{"compound": "Hg7O6Cl2", "space_group": "P-1", "method": "r2SCAN+D4", "calculated density [g/cc]": 9.27}
{"compound": "Mn2Co2B", "space_group": "Ibam", "method": "r2SCAN", "calculated density [g/cc]": 7.36, "E_coh [eV/atom]": 4.58, "Fermi-level density of states [per eV per atom]": 0.44}
{"compound": "KAsS2", "space_group": "P212121", "method": "HSE06", "calculated VBM–CBM gap [eV]": 2.7}
{"compound": "EuNiSi3", "space_group": "I4mm", "method": "r2SCAN", "bulk modulus B [GPa]": 106}
{"compound": "Sb2SeS2", "space_group": "Cm", "method": "r2SCAN+rVV10", "enthalpy of formation [eV/atom]": -0.2}
{"compound": "TaNF", "space_group": "C2/m", "method": "r2SCAN", "average volume per atom [Å^3/atom]": 14}
{"compound": "kuksite (Pb3Zn3(TeO6)(PO4)2)", "method": "HSE06", "calculated lowest direct bandgap [eV]": 4.90, "calculated electronic band gap E_g with SOC included [eV]": 4.46, "calculated density [g/cc]": 6.35, "signed distance to the hull of all other phases (positive above) [meV per atom]": -28, "experiment": "band gap = 4.9 eV (trigonal), density = 6.469 g/cm³ (trigonal, calculated from X-ray cell)"}
{"compound": "CuMg9O10", "space_group": "P-3m1", "method": "PBE", "average volume per atom [Å^3/atom]": 10}
{"compound": "BeV4N5", "space_group": "R3m", "method": "r2SCAN", "remark": "the magnetic order is undecided", "net spin moment [μB/atom]": 0.1}
{"compound": "manganese(II) chloride (MnCl2)", "space_group": "R-3m", "method": "PBE", "calculated density [g/cc]": 2.61, "signed distance to the hull of all other phases (positive above) [meV per atom]": -205, "E_coh [eV/atom]": 3.37, "experiment": "density = 3.069 g/cm³ (X-ray lattice constants), cohesive energy = 3.5 eV per atom (heats of formation)"}
{"compound": "NaFeSe2", "space_group": "C2/c", "method": "r2SCAN", "calculated density [g/cc]": 3.99, "signed distance to the hull of all other phases (positive above) [meV per atom]": -18, "E_coh [eV/atom]": 3.49}
{"compound": "Ruddlesden–Popper bilayer strontium ruthenate", "space_group": "Ccce", "method": "r2SCAN", "remark": "the magnetic order is undecided", "net spin moment [μB/atom]": 0.3}
{"compound": "C40 tantalum disilicide", "space_group": "P6222", "method": "PBE", "calculated density [g/cc]": 8.95, "signed distance to the hull of all other phases (positive above) [meV per atom]": -151, "E_coh [eV/atom]": 6.23, "Fermi-level density of states [per eV per atom]": 0.36, "experiment": "density = 9.14 g/cm³ (hexagonal, theoretical density)"}
{"compound": "Li3MgNi4O8", "space_group": "P-1", "method": "r2SCAN", "average volume per atom [Å^3/atom]": 9}
{"compound": "Y3Ag3Sn2Se8", "space_group": "R-3m", "system": "compare: mixture", "method": "LDA", "calculated Kohn–Sham gap in the local-density approximation (LDA) [eV]": 0.37}
{"compound": "K3NbO2(O2)2", "space_group": "P-42m", "method": "r2SCAN", "calculated density [g/cc]": 2.98, "E_coh [eV/atom]": 4.46}